Simulation summary

PBE gives the (110) facet of cubic Li-Mg-Pt compound LiMg2Pt [#225] (6.8 Å film) a workfunction of 3.84 eV.
PW91 predicts that a Nb atom occupying a Hf lattice site (next to 1 S and 5 Se) in a sheet of ZrHf2S2Se4 (1 in 6) has a workfunction of 5.36 eV.
PBE predicts that the (010) surface of CoAgCu [P21/m] (5.4 Å film) has a workfunction of 4.26 eV.
PBEsol gives the (010) facet of FeB-type titanium monosilicide [#62] (9.1 Å film) a workfunction of 3.96 eV.
PBEsol gives the (110) facet of tetragonal cerium hafnium nitride (CeHfN2) [#123] (9.5 Å film) a workfunction of 1.80 eV.
PBE predicts that the (001) facet of B1 niobium carbide (13.3 Å film) has a workfunction of 3.66 eV. As measured, NbC (Fm-3m) has a work function of 4.02 eV (298 K).
PBEsol predicts that an I atom occupying a Te lattice site (3-fold site) in a sheet of GeIn2Te4 (1 in 16) (remark: doubtful) has a workfunction of 5.04 eV.
PBE gives the (010) surface of WMo3 [Cmmm] (6.7 Å film) a workfunction of 4.71 eV.
rVV10 predicts that a 2D slab of rhombohedral zinc thioaluminate [#160] (2 layers) (remark: doubtful) has a workfunction of 3.09 eV.
PBEsol predicts that the (110) facet of tetragonal Mn-Ni-Au compound Mn2NiAu [#123] (8.3 Å film) has a workfunction of 4.57 eV.
PBEsol gives a (001)-cut slab of niobium monoboride (about 8 Å thick, with Ta for the outermost Nb) a workfunction of 3.73 eV.
PBEsol predicts that the (100) facet of orthorhombic Nb-Mo compound NbMo2 [#69] (7.9 Å film) has a workfunction of 4.07 eV.
AM05 gives the (010) facet of orthorhombic Nb-Mo compound NbMo [#65] (4.6 Å film) a workfunction of 4.18 eV.
r²SCAN predicts that the (001) surface of HfTa2C3 [I4/mmm] (20.2 Å film) has a workfunction of 3.51 eV.
r2SCAN+rVV10 gives the (001) facet of copper (8.9 Å film) a workfunction of 4.56 eV. In experiments on the (001) surface of Cu (Fm-3m), the work function is 4.6 eV (single crystal, (001) face).
LDA gives a 2D slab of monoclinic copper iron chloride (CuFeCl4) [#12] (2 layers) a workfunction of 6.44 eV.
LDA gives a 2D slab of zirconium tantalum tin sulfide (ZrTaSnS6) a workfunction of 5.90 eV.
PBEsol predicts that a 2D slab of rhombohedral B2CTe [#160] (4 layers) (remark: doubtful) has a workfunction of 3.18 eV.
PBEsol predicts that a 2D slab of GeBiAsSe4 (remark: doubtful) has a workfunction of 4.81 eV.
SCAN gives a 2D slab of rhombohedral GaTlSeTe [#160] (3 layers) (remark: doubtful) a workfunction of 3.91 eV.
PBEsol gives the (001) facet of FeSi-type RuGe (9.7 Å film) a workfunction of 4.67 eV.
r²SCAN predicts that the (001) surface of Ni3In2Bi2 [C2/m] (5.1 Å film) has a workfunction of 4.22 eV.
PBE gives the (110) facet of orthorhombic Co-Pt-Au-Cu compound CoPtAuCu [#25] (6.7 Å film) a workfunction of 5.06 eV.
r²SCAN predicts that the (110) facet of tetragonal MoGeSi [#107] (4.6 Å film) has a workfunction of 4.24 eV.